Calculated properties

[G0W0@ωB97X-D3(BJ)//ωB97X-D3(BJ)] gaseous TiF4(NMe3), name: tetrafluoro(trimethylamine)titanium (remark: not checked against measurements): ionization energy of occupied level 1, counted from the highest, degenerate levels grouped = 11.0 eV, ionization energy of occupied level 2, counted from the highest, degenerate levels grouped = 13.7 eV, ionization energy of occupied level 3, counted from the highest, degenerate levels grouped = 14.1 eV, ionization energy of occupied level 4, counted from the highest, degenerate levels grouped = 14.1 eV, ionization energy of occupied level 5, counted from the highest, degenerate levels grouped = 14.6 eV, ionization energy of occupied level 6, counted from the highest, degenerate levels grouped = 14.6 eV
[G0W0@ωB97X-D3(BJ)//ωB97X-D3(BJ)] gaseous AsO2Cl, name: chlorodioxoarsenic: ionization energy of occupied level 1, counted from the highest, degenerate levels grouped = 12.3 eV, ionization energy of occupied level 2, counted from the highest, degenerate levels grouped = 12.7 eV, ionization energy of occupied level 3, counted from the highest, degenerate levels grouped = 13.3 eV, ionization energy of occupied level 4, counted from the highest, degenerate levels grouped = 13.6 eV, ionization energy of occupied level 5, counted from the highest, degenerate levels grouped = 15.0 eV, ionization energy of occupied level 6, counted from the highest, degenerate levels grouped = 15.1 eV
[G0W0@ωB97X-D3(BJ)//ωB97X-D3(BJ)] gaseous InCl2(AsH3), name: (arsine)dichloroindium (remark: not checked against measurements): ionization energy of occupied level 1, counted from the highest, degenerate levels grouped = 8.3 eV, ionization energy of occupied level 2, counted from the highest, degenerate levels grouped = 10.6 eV, ionization energy of occupied level 3, counted from the highest, degenerate levels grouped = 10.9 eV, ionization energy of occupied level 4, counted from the highest, degenerate levels grouped = 11.1 eV, ionization energy of occupied level 5, counted from the highest, degenerate levels grouped = 11.3 eV, ionization energy of occupied level 6, counted from the highest, degenerate levels grouped = 11.5 eV
[G0W0@ωB97X-D3(BJ)//ωB97X-D3(BJ)] gaseous InCl(NEtMe), name: chloro(ethylmethylamido)indium (remark: not checked against measurements): ionization energy of occupied level 1, counted from the highest, degenerate levels grouped = 8.5 eV, ionization energy of occupied level 2, counted from the highest, degenerate levels grouped = 9.8 eV, ionization energy of occupied level 3, counted from the highest, degenerate levels grouped = 10.0 eV, ionization energy of occupied level 4, counted from the highest, degenerate levels grouped = 10.2 eV, ionization energy of occupied level 5, counted from the highest, degenerate levels grouped = 10.4 eV, ionization energy of occupied level 6, counted from the highest, degenerate levels grouped = 10.7 eV
[G0W0@ωB97X-D3(BJ)//ωB97X-D3(BJ)] gaseous ZrCl4(NH3), name: amminetetrachlorozirconium (remark: not checked against measurements): ionization energy of occupied level 1, counted from the highest, degenerate levels grouped = 11.3 eV, ionization energy of occupied level 2, counted from the highest, degenerate levels grouped = 11.6 eV, ionization energy of occupied level 3, counted from the highest, degenerate levels grouped = 11.7 eV, ionization energy of occupied level 4, counted from the highest, degenerate levels grouped = 12.2 eV, ionization energy of occupied level 5, counted from the highest, degenerate levels grouped = 12.5 eV, ionization energy of occupied level 6, counted from the highest, degenerate levels grouped = 12.6 eV
[G0W0@ωB97X-D3(BJ)//ωB97X-D3(BJ)] gaseous Si(OMe)3(OPh), name: trimethoxy(phenoxy)silane: ionization energy of occupied level 1, counted from the highest, degenerate levels grouped = 8.5 eV, ionization energy of occupied level 2, counted from the highest, degenerate levels grouped = 9.2 eV, ionization energy of occupied level 3, counted from the highest, degenerate levels grouped = 11.0 eV, ionization energy of occupied level 4, counted from the highest, degenerate levels grouped = 11.4 eV, ionization energy of occupied level 5, counted from the highest, degenerate levels grouped = 11.8 eV, ionization energy of occupied level 6, counted from the highest, degenerate levels grouped = 12.0 eV
[G0W0@ωB97X-D3(BJ)//ωB97X-D3(BJ)] gaseous RuBr2(CO)2, name: dibromodicarbonylruthenium (remark: not checked against measurements): ionization energy of occupied level 1, counted from the highest, degenerate levels grouped = 9.3 eV, ionization energy of occupied level 2, counted from the highest, degenerate levels grouped = 10.8 eV, ionization energy of occupied level 3, counted from the highest, degenerate levels grouped = 10.9 eV, ionization energy of occupied level 4, counted from the highest, degenerate levels grouped = 11.9 eV, ionization energy of occupied level 5, counted from the highest, degenerate levels grouped = 12.2 eV, ionization energy of occupied level 6, counted from the highest, degenerate levels grouped = 12.4 eV
[G0W0@ωB97X-D3(BJ)//ωB97X-D3(BJ)] gaseous CrI, name: chromium monoiodide (remark: not checked against measurements): ionization energy of occupied level 1, counted from the highest, degenerate levels grouped = 8.2 eV, ionization energy of occupied level 2, counted from the highest, degenerate levels grouped = 8.2 eV, ionization energy of occupied level 3, counted from the highest, degenerate levels grouped = 8.9 eV, ionization energy of occupied level 4, counted from the highest, degenerate levels grouped = 9.0 eV, ionization energy of occupied level 5, counted from the highest, degenerate levels grouped = 9.7 eV, ionization energy of occupied level 6, counted from the highest, degenerate levels grouped = 9.7 eV
[G0W0@ωB97X-D3(BJ)//ωB97X-D3(BJ)] gaseous LaH(OiPr)2, name: hydridodiisopropoxolanthanum (remark: not checked against measurements): ionization energy of occupied level 1, counted from the highest, degenerate levels grouped = 8.2 eV, ionization energy of occupied level 2, counted from the highest, degenerate levels grouped = 9.7 eV, ionization energy of occupied level 3, counted from the highest, degenerate levels grouped = 12.5 eV, ionization energy of occupied level 4, counted from the highest, degenerate levels grouped = 12.8 eV, ionization energy of occupied level 5, counted from the highest, degenerate levels grouped = 12.9 eV, ionization energy of occupied level 6, counted from the highest, degenerate levels grouped = 13.6 eV
[G0W0@ωB97X-D3(BJ)//ωB97X-D3(BJ)] gaseous Mo(C2Me2)(CO)4, name: (2-butyne)tetracarbonylmolybdenum (remark: not checked against measurements): ionization energy of occupied level 1, counted from the highest, degenerate levels grouped = 7.4 eV, ionization energy of occupied level 2, counted from the highest, degenerate levels grouped = 8.1 eV, ionization energy of occupied level 3, counted from the highest, degenerate levels grouped = 9.2 eV, ionization energy of occupied level 4, counted from the highest, degenerate levels grouped = 10.3 eV, ionization energy of occupied level 5, counted from the highest, degenerate levels grouped = 10.4 eV, ionization energy of occupied level 6, counted from the highest, degenerate levels grouped = 13.7 eV
[G0W0@ωB97X-D3(BJ)//ωB97X-D3(BJ)] gaseous S(NEtMe)2, name: bis(ethylmethylamido)sulfur: ionization energy of occupied level 1, counted from the highest, degenerate levels grouped = 8.3 eV, ionization energy of occupied level 2, counted from the highest, degenerate levels grouped = 8.6 eV, ionization energy of occupied level 3, counted from the highest, degenerate levels grouped = 9.4 eV, ionization energy of occupied level 4, counted from the highest, degenerate levels grouped = 11.7 eV, ionization energy of occupied level 5, counted from the highest, degenerate levels grouped = 12.6 eV, ionization energy of occupied level 6, counted from the highest, degenerate levels grouped = 12.9 eV
[G0W0@ωB97X-D3(BJ)//ωB97X-D3(BJ)] gaseous OsS2, name: osmium disulfide (remark: not checked against measurements): ionization energy of occupied level 1, counted from the highest, degenerate levels grouped = 8.8 eV, ionization energy of occupied level 2, counted from the highest, degenerate levels grouped = 8.9 eV, ionization energy of occupied level 3, counted from the highest, degenerate levels grouped = 9.2 eV, ionization energy of occupied level 4, counted from the highest, degenerate levels grouped = 9.5 eV, ionization energy of occupied level 5, counted from the highest, degenerate levels grouped = 10.0 eV, ionization energy of occupied level 6, counted from the highest, degenerate levels grouped = 10.5 eV
[G0W0@ωB97X-D3(BJ)//ωB97X-D3(BJ)] gaseous Ru(CO)(PMe3), name: carbonyl(trimethylphosphine)ruthenium (remark: not checked against measurements; a ground state's spin is unsure): ionization energy of occupied level 1, counted from the highest, degenerate levels grouped = 5.8 eV, ionization energy of occupied level 2, counted from the highest, degenerate levels grouped = 6.7 eV, ionization energy of occupied level 3, counted from the highest, degenerate levels grouped = 7.3 eV, ionization energy of occupied level 4, counted from the highest, degenerate levels grouped = 8.1 eV, ionization energy of occupied level 5, counted from the highest, degenerate levels grouped = 10.4 eV, ionization energy of occupied level 6, counted from the highest, degenerate levels grouped = 12.0 eV
[G0W0@ωB97X-D3(BJ)//ωB97X-D3(BJ)] gaseous BCl2(NHMe), name: dichloro(methylamino)borane: ionization energy of occupied level 1, counted from the highest, degenerate levels grouped = 10.5 eV, ionization energy of occupied level 2, counted from the highest, degenerate levels grouped = 11.5 eV, ionization energy of occupied level 3, counted from the highest, degenerate levels grouped = 11.9 eV, ionization energy of occupied level 4, counted from the highest, degenerate levels grouped = 12.2 eV, ionization energy of occupied level 5, counted from the highest, degenerate levels grouped = 13.3 eV, ionization energy of occupied level 6, counted from the highest, degenerate levels grouped = 13.9 eV
[G0W0@ωB97X-D3(BJ)//ωB97X-D3(BJ)] gaseous ZnEtCl, name: chloro(ethyl)zinc: ionization energy of occupied level 1, counted from the highest, degenerate levels grouped = 10.3 eV
[G0W0@ωB97X-D3(BJ)//ωB97X-D3(BJ)] gaseous Te(CF3), name: (trifluoromethyl)tellurium (remark: not checked against measurements): ionization energy of occupied level 1, counted from the highest, degenerate levels grouped = 9.0 eV, ionization energy of occupied level 2, counted from the highest, degenerate levels grouped = 9.4 eV, ionization energy of occupied level 3, counted from the highest, degenerate levels grouped = 10.5 eV, ionization energy of occupied level 4, counted from the highest, degenerate levels grouped = 12.2 eV, ionization energy of occupied level 5, counted from the highest, degenerate levels grouped = 15.4 eV, ionization energy of occupied level 6, counted from the highest, degenerate levels grouped = 16.0 eV
[G0W0@ωB97X-D3(BJ)//ωB97X-D3(BJ)] gaseous CF3CH2OH, name: 2,2,2-trifluoroethanol: ionization energy of occupied level 1, counted from the highest, degenerate levels grouped = 12.0 eV, ionization energy of occupied level 2, counted from the highest, degenerate levels grouped = 13.6 eV, ionization energy of occupied level 3, counted from the highest, degenerate levels grouped = 15.3 eV, ionization energy of occupied level 4, counted from the highest, degenerate levels grouped = 15.4 eV, ionization energy of occupied level 5, counted from the highest, degenerate levels grouped = 15.7 eV, ionization energy of occupied level 6, counted from the highest, degenerate levels grouped = 16.0 eV
[G0W0@ωB97X-D3(BJ)//ωB97X-D3(BJ)] gaseous TiFCl3, name: trichlorofluorotitanium (remark: not checked against measurements): ionization energy of occupied level 1, counted from the highest, degenerate levels grouped = 12.1 eV, ionization energy of occupied level 2, counted from the highest, degenerate levels grouped = 12.4 eV, ionization energy of occupied level 3, counted from the highest, degenerate levels grouped = 13.2 eV, ionization energy of occupied level 4, counted from the highest, degenerate levels grouped = 13.7 eV, ionization energy of occupied level 5, counted from the highest, degenerate levels grouped = 14.1 eV, ionization energy of occupied level 6, counted from the highest, degenerate levels grouped = 16.0 eV
[G0W0@ωB97X-D3(BJ)//ωB97X-D3(BJ)] gaseous AlOBr, name: bromooxoaluminium: ionization energy of occupied level 1, counted from the highest, degenerate levels grouped = 10.2 eV
[G0W0@ωB97X-D3(BJ)//ωB97X-D3(BJ)] gaseous Ir(OH), name: hydroxoiridium (remark: not checked against measurements): ionization energy of occupied level 1, counted from the highest, degenerate levels grouped = 8.2 eV, ionization energy of occupied level 2, counted from the highest, degenerate levels grouped = 8.8 eV, ionization energy of occupied level 3, counted from the highest, degenerate levels grouped = 9.0 eV, ionization energy of occupied level 4, counted from the highest, degenerate levels grouped = 9.2 eV, ionization energy of occupied level 5, counted from the highest, degenerate levels grouped = 9.6 eV, ionization energy of occupied level 6, counted from the highest, degenerate levels grouped = 9.9 eV
[G0W0@ωB97X-D3(BJ)//ωB97X-D3(BJ)] gaseous RuF3Cl, name: chlorotrifluororuthenium (remark: not checked against measurements; a ground state's spin is unsure): ionization energy of occupied level 1, counted from the highest, degenerate levels grouped = 12.1 eV, ionization energy of occupied level 2, counted from the highest, degenerate levels grouped = 12.5 eV, ionization energy of occupied level 3, counted from the highest, degenerate levels grouped = 12.8 eV, ionization energy of occupied level 4, counted from the highest, degenerate levels grouped = 12.8 eV, ionization energy of occupied level 5, counted from the highest, degenerate levels grouped = 13.0 eV, ionization energy of occupied level 6, counted from the highest, degenerate levels grouped = 13.5 eV
[G0W0@ωB97X-D3(BJ)//ωB97X-D3(BJ)] gaseous NiHI, name: hydridoiodonickel (remark: not checked against measurements): ionization energy of occupied level 1, counted from the highest, degenerate levels grouped = 9.7 eV, ionization energy of occupied level 2, counted from the highest, degenerate levels grouped = 9.7 eV, ionization energy of occupied level 3, counted from the highest, degenerate levels grouped = 9.8 eV, ionization energy of occupied level 4, counted from the highest, degenerate levels grouped = 10.5 eV, ionization energy of occupied level 5, counted from the highest, degenerate levels grouped = 10.6 eV, ionization energy of occupied level 6, counted from the highest, degenerate levels grouped = 11.9 eV
[G0W0@ωB97X-D3(BJ)//ωB97X-D3(BJ)] gaseous CHF2CF2CHF2, name: 1,1,2,2,3,3-hexafluoropropane: ionization energy of occupied level 1, counted from the highest, degenerate levels grouped = 13.1 eV, ionization energy of occupied level 2, counted from the highest, degenerate levels grouped = 14.4 eV, ionization energy of occupied level 3, counted from the highest, degenerate levels grouped = 15.7 eV, ionization energy of occupied level 4, counted from the highest, degenerate levels grouped = 15.9 eV, ionization energy of occupied level 5, counted from the highest, degenerate levels grouped = 16.5 eV, ionization energy of occupied level 6, counted from the highest, degenerate levels grouped = 17.4 eV
[G0W0@ωB97X-D3(BJ)//ωB97X-D3(BJ)] gaseous SiH2(OtBu), name: (tert-butoxo)dihydridosilicon (remark: not checked against measurements): ionization energy of occupied level 1, counted from the highest, degenerate levels grouped = 8.0 eV, ionization energy of occupied level 2, counted from the highest, degenerate levels grouped = 10.9 eV, ionization energy of occupied level 3, counted from the highest, degenerate levels grouped = 11.1 eV, ionization energy of occupied level 4, counted from the highest, degenerate levels grouped = 11.5 eV, ionization energy of occupied level 5, counted from the highest, degenerate levels grouped = 12.4 eV, ionization energy of occupied level 6, counted from the highest, degenerate levels grouped = 13.0 eV